First-principles data

crystal & space group & system & method & remark & surface energy σ [J/m²] \\
\hline
hexagonal B3Ru7 & P63mc & (10-12) face & r²SCAN & - & 2.75 \\
tetragonal ordered Mg0.5Cd0.5SnP2 & I-4 & (100) face & r²SCAN & - & 0.77 \\
Fe7W6 μ phase & - & (01-12) face & r²SCAN & - & 3.00 \\
monoclinic Br6Pb5S2 & C2/m & (100) face & r²SCAN+rVV10 & - & 0.24 \\
Zr3Nb2Ga3 & P63/mcm & (10-12) surface & r²SCAN & - & 2.13 \\
monoclinic F56HgI8Xe7 & C2/m & (010) face & r²SCAN+rVV10 & - & 0.16 \\
tetragonal BeMgP4Sn2 & I-4 & (211) face & r²SCAN & - & 0.89 \\
luzonite-type Ga0.75Al0.25As & - & (331) face & r²SCAN+rVV10 & may be polar & 1.09 \\
niobium gallium carbide MAX phase & - & (10-11) face & r²SCAN & - & 2.25 \\
monoclinic Ca2O6ScTa & P21/c & (111) face & r²SCAN & - & 1.41 \\
monoclinic BP2Rb3 & C2/c & (001) face & r²SCAN+rVV10 & - & 0.34 \\
hexagonal ordered Hf0.5Zr0.5 & P-6m2 & (10-13) face & r²SCAN & - & 1.99 \\
Sc2Ni6Ge & C2/m & (100) surface, no spin & r²SCAN & - & 2.01 \\
Sb4S3 & R-3m & (0001) surface & r²SCAN+rVV10 & - & 0.18 \\
Y2Ir2Ga & Immm & (112) surface & r²SCAN & - & 1.31 \\
triclinic Hg8Te12TiZn3 & P1 & (010) face & r²SCAN+rVV10 & - & 0.33 \\